First-principles data

When cesium iron chromium bromide (Cs2FeCrBr6) in Cc, no. 9 is calculated with r²SCAN+U+rVV10, the E_f is -1.4 eV/atom.